crystal  symmetry  method  result
MgPdCu4  F-43m  r²SCAN  interband contribution to ε_2 at 0.5 eV 99; interband contribution to ε_2 at 0.75 eV 54; interband contribution to ε_2 at 1 eV 31; interband contribution to ε_2 at 1.25 eV 25; interband contribution to ε_2 at 1.5 eV 17; interband contribution to ε_2 at 2 eV 18
MgTiNb  P4/nmm  r²SCAN  interband contribution to ε_2 at 0.5 eV 52; interband contribution to ε_2 at 0.75 eV 78; interband contribution to ε_2 at 1 eV 57; interband contribution to ε_2 at 1.25 eV 40; interband contribution to ε_2 at 1.5 eV 37; interband contribution to ε_2 at 2 eV 19
Mo3NiPtN  P2_13  r²SCAN  interband contribution to ε_2 at 0.5 eV 126; interband contribution to ε_2 at 0.75 eV 72; interband contribution to ε_2 at 1 eV 58; interband contribution to ε_2 at 1.25 eV 50; interband contribution to ε_2 at 1.5 eV 51; interband contribution to ε_2 at 2 eV 40
ScBC  P6_3/mmc  r²SCAN  interband contribution to ε_2 at 0.5 eV 37; interband contribution to ε_2 at 0.75 eV 36; interband contribution to ε_2 at 1 eV 31; interband contribution to ε_2 at 1.25 eV 25; interband contribution to ε_2 at 1.5 eV 22; interband contribution to ε_2 at 2 eV 18
Zr4TiFe5  P4/mmm  r²SCAN  interband contribution to ε_2 at 0.5 eV 42; interband contribution to ε_2 at 0.75 eV 18; interband contribution to ε_2 at 1 eV 18; interband contribution to ε_2 at 1.25 eV 19; interband contribution to ε_2 at 1.5 eV 20; interband contribution to ε_2 at 2 eV 18
Ni2PdZn8  Cmmm  r²SCAN  interband contribution to ε_2 at 0.5 eV 73; interband contribution to ε_2 at 0.75 eV 42; interband contribution to ε_2 at 1 eV 26; interband contribution to ε_2 at 1.25 eV 19; interband contribution to ε_2 at 1.5 eV 15; interband contribution to ε_2 at 2 eV 11
Ca2P  Fm-3m  r2SCAN+rVV10  interband contribution to ε_2 at 0.5 eV 0.03; interband contribution to ε_2 at 0.75 eV 0.12; interband contribution to ε_2 at 1 eV 0.01; interband contribution to ε_2 at 1.25 eV 0.24; interband contribution to ε_2 at 1.5 eV 1.7; interband contribution to ε_2 at 2 eV 3.9
Ba2Pt5Si  I4mm  r²SCAN  interband contribution to ε_2 at 3 eV 11; interband contribution to ε_2 at 5 eV 6.2